Calculated properties

We ran PBE on a neutral O monovacancy (V_O) in R-phase bismuth ferrite (30-site supercell) and found that its M_tot per cell is 0.000 μB and its highest spin moment of any atom is 3.485 μB.

We ran r²SCAN+D3(BJ) on a P atom occupying an O lattice site (P_O) (6-fold site) in trigonal H2 Mg2 O3 [P-3m1] (substituted fraction x = 1/12) and found that its M_tot per cell is 1 μB and its highest spin moment of any atom is 0.324 μB.

When a neutral Sb-on-Te antisite (Sb_Te) (site 3 of 9) in a sheet of Bi2 Sb4 Te9 (30-site supercell) is calculated with PBEsol (remark: doubtful), the M_tot per cell is 0.000 μB and the highest spin moment of any atom is 0.000 μB.

When Pb substituting for Sc in RbScO2 [P63/mmc] (under -4.5% of biaxial strain in the (0001) plane, 1 in 8) is calculated with HSE06 (remark: doubtful), the M_tot per cell is 0.500 μB and the highest spin moment of any atom is 0.084 μB.

When a Sb atom occupying a Ge lattice site (Sb_Ge) in rhombohedral zinc germanium nitride [R3m] (substituted fraction x = 1/7) is calculated with AM05 (remark: doubtful: the moment doesn't fit the electron count, so bands are partly filled on this k-mesh), the M_tot per cell is 0.722 μB and the highest spin moment of any atom is 0.165 μB.

We ran PBEsol on a neutral H vacancy (next to 2 Cs and 4 Rb) in CsRb3H4 [Pm-3m] (32-atom cell) and found that its M_tot per cell is 1 μB and its highest spin moment of any atom is 0.013 μB.

We ran r2SCAN on a neutral K vacancy in K2TaNbO6 [Fm-3m] (40-atom cell) (remark: doubtful) and found that its M_tot per cell is 0.288 μB and its highest spin moment of any atom is 0.014 μB.

We ran PBE on Li on a lattice site (Li_C) in a sheet of carbon (1.39% Li-doped) (remark: doubtful: the moment doesn't fit the electron count, so bands are partly filled on this k-mesh) and found that its M_tot per cell is 2 μB and its highest spin moment of any atom is 0.205 μB.

We ran PBE on a neutral Zn-on-In antisite (Zn_In) in rhombohedral In1 O4 Sc1 Zn1 [R3m] (28-site supercell) (remark: doubtful: a missing or small moment may come from starting with too little spin, or none) and found that its M_tot per cell is 0.000 μB and its highest spin moment of any atom is 0.000 μB.

We ran LDA on an As atom occupying a S lattice site (As_S) in cubic magnesium cobalt sulfide [Fd-3m] (substituted fraction x = 1/16) (remark: doubtful) and found that its M_tot per cell is 0.456 μB and its highest spin moment of any atom is 0.085 μB.

We ran HSE06 on a Sc atom occupying a Hf lattice site (Sc_Hf) in CdI2-type hafnium disulfide (biaxial ε∥ = +3% on (0001), doping level 1/9) (remark: doubtful) and found that its M_tot per cell is 1 μB.

When Pd substituting for Cu (site 2 of 2) in Cu4InGa3O8 [P2/m] (12.5% Pd) is calculated with r2SCAN, the M_tot per cell is 1 μB and the highest spin moment of any atom is 0.339 μB.

We ran vdW-DF2 on a Ni atom occupying an Ag lattice site (Ni_Ag) in monoclinic Ag1 C1 Cd2 Cl1 [Pm] (substituted fraction x = 1/6) and found that its M_tot per cell is 1 μB and its highest spin moment of any atom is 0.659 μB.

We ran PW91 on a neutral Li interstitial in cubic BaF2 [Fm-3m] (24-atom cell) and found that its M_tot per cell is 1 μB and its highest spin moment of any atom is 0.055 μB.

We ran PBEsol on a Fe atom occupying a Pt lattice site (Fe_Pt) (next to 2 S and 2 Te) in monoclinic Pd1 Pt3 S3 Te1 [Pm] (8.33% Fe-doped) (remark: doubtful: the moment doesn't fit the electron count, so bands are partly filled on this k-mesh) and found that its M_tot per cell is 3.188 μB and its highest spin moment of any atom is 2.363 μB.

We ran LDA on a S atom occupying a Cl lattice site (S_Cl) (13-fold site) in tetragonal Ba1 Ca1 Cl2 F2 [P4mm] (12.5% S-doped) and found that its M_tot per cell is 0.998 μB and its highest spin moment of any atom is 0.422 μB.

We ran PBE on a N atom occupying an O lattice site (N_O) (3-fold site) in orthorhombic sodium chromate [Cmcm] (4.17% N-doped) and found that its M_tot per cell is 1 μB and its highest spin moment of any atom is 0.440 μB.

We ran PBE on a neutral H monovacancy (V_H) (site 1 of 2) in α-LiH2N [I-4] (32-site supercell) and found that its M_tot per cell is 1 μB and its highest spin moment of any atom is 0.949 μB.

We ran PBEsol on Ta substituting for Hf in Sr2HfTiO6 [I4/m] (1 in 4) (remark: doubtful) and found that its M_tot per cell is 0.254 μB and its highest spin moment of any atom is 0.043 μB.

When a neutral Ru-on-Co antisite in RuIrCo [P3m1] (27-atom cell) is calculated with LDA (remark: doubtful), the M_tot per cell is 4.992 μB.

We ran PBE on a neutral Be monovacancy (V_Be) (next to 1 Se and 3 Te) in monoclinic Be2 Se2 Te3 Zn3 [Cm] (30-site supercell) (remark: doubtful) and found that its M_tot per cell is 0.157 μB and its highest spin moment of any atom is 0.013 μB.

When a neutral Mg monovacancy (V_Mg) in orthorhombic ordered Mg0.5Zn0.5F2 [Cmmm] (in-plane biaxial strain of -2%, (001)-oriented ({001} in the tetragonal setting), supercell size 24 atoms) is calculated with LDA, the M_tot per cell is 2 μB and the highest spin moment of any atom is 0.239 μB.

We ran PBE on an As atom occupying a Te lattice site (As_Te) (site 2 of 2) in monoclinic Cs1 In2 Rb1 Te4 [C2] (substituted fraction x = 1/16) and found that its M_tot per cell is 1 μB and its highest spin moment of any atom is 0.747 μB.

When a neutral Al monovacancy (V_Al) (site 4 of 4) in monoclinic Al4 Ga1 In1 N6 [Cm] (36-site supercell) is calculated with revTPSS, the M_tot per cell is 3 μB and the highest spin moment of any atom is 0.441 μB.